[r2SCAN+rVV10] clean InP (110), neutral B atom on In's site, 1.47 nm² cell: ⟨d(B–host)⟩ for the bonds of B in the top atomic layer = 1.96 Å, avg. B-host bond length (B in atomic layer 2) = 2.06 Å, average bond length between B in the third atomic layer and its host neighbors = 2.08 Å, mean host–B bond length, layer 4 = 2.08 Å, d_avg of the B–host bonds with B in atomic layer 6 = 2.08 Å